{"formula": "otherwise H-covered Ge(001)-2×1", "case": "reaction AlCl3(g) → AlCl2* + Cl* (dissociative adsorption) at the two atoms of one dimer (bare Ge and bare Ge), 2.56 nm² cell", "xc": "r2SCAN+rVV10", "remark": "not checked against measurements", "adsorption energy before reaction (negative if bound) [eV]": -1.84, "reaction energy (from the separated reactants to the product) [eV]": -1.38}
{"formula": "amorphous Ga-Zn oxide (Ga:Zn = 1:5)", "case": "Zn atom (bonded to 4 O; to 5 O without the defect; 2.48 Å from the defect) at interstitial H (charge -1; as H on metal; nearest metals Zn at 1.6 Å, Zn at 1.7 Å, Zn at 2.5 Å, Zn at 3.0 Å and Ga at 3.0 Å)", "xc": "HSE06 on r2SCAN geometries", "remark": "such values missed their lab check; a learned potential made the glass; usually not the lowest form at this charge; includes a lasting rearrangement of the glass; the sign means little, as η is near 1", "quadrupole coupling C_Q of ⁶⁷Zn [MHz]": -11.9}
{"formula": "Al(CH3CH(CH2)CH3)Cl* -> AlCl* + CH3CH(CH2)CH3* on D023-ZrAl3(110), Al terminated", "xc": "rev-vdW-DF2", "Al-C distance in the transition state (breaking bond) [Å]": 2.13, "magnitude of the transition state's imaginary frequency (rigid slab) [cm-1]": 42, "net Bader charge on the adsorbate in the transition state [e]": -0.64, "zero-point correction to the forward barrier [eV]": -0.01}
{"formula": "4H-CSi", "sg": "P63mc, no. 186", "case": "complex formed by fluorine at the carbon position and fluorine in an interstitial position, on the quasi-cubic site of C, net spin 0 μB at charge +2 and 1 μB at charge +1", "xc": "r²SCAN", "remark": "such barriers missed their lab check, and real ones can be far lower", "Marcus capture barrier (electron capture at charge +2) [eV]": 0.58}